Calculated properties

amorphous zirconium yttrium hafnium oxynitride (Zr0.53Y0.33Hf0.14O1.245N0.393)
functional: DFT (r2SCAN)
remark: a learned potential made the glass
low-frequency dielectric constant: 22.008

amorphous Ta0.58Pb0.31Ge0.11O1.98
functional: DFT (r2SCAN)
remark: a learned potential made the glass
low-frequency dielectric constant: 16.820

amorphous Hf51Zr24Si14Ta11 oxide
functional: DFT (r2SCAN)
remark: a learned potential made the glass
low-frequency dielectric constant: 17.805

amorphous Te0.44S0.37Ge0.19
functional: r²SCAN+rVV10
remark: a learned potential made the glass; the alloy has partly unmixed
εs: 23.3

amorphous Al61Hf33Ti6 oxide
functional: DFT (r2SCAN)
remark: a learned potential made the glass
low-frequency dielectric constant: 12.757

amorphous As19S73Te8
functional: DFT (r2SCAN)
remark: a learned potential made the glass
low-frequency dielectric constant: 8.217

amorphous SnZnOx (Sn:Zn = 57:43)
functional: DFT (r2SCAN)
remark: a learned potential made the glass
low-frequency dielectric constant: 14.956

amorphous Zr0.77Si0.23Ox
functional: DFT (r2SCAN)
remark: a learned potential made the glass
low-frequency dielectric constant: 17.885

amorphous In0.3Al0.28Sn0.24Zn0.18O1.53
functional: DFT (r2SCAN)
remark: a learned potential made the glass
low-frequency dielectric constant: 13.917

amorphous Si-N-C (36 at.% N and 25 at.% C, balance Si, 3.017 g/cc)
functional: DFT (r2SCAN)
remark: a learned potential made the glass
low-frequency dielectric constant: 10.852

amorphous ZnInOx (Zn:In = 55:45)
functional: DFT (r2SCAN)
remark: a learned potential made the glass
low-frequency dielectric constant: 14.153

amorphous hafnium lanthanum silicon oxynitride (Hf0.62La0.22Si0.16O1.398N0.328)
functional: DFT (r2SCAN)
remark: a learned potential made the glass
low-frequency dielectric constant: 20.260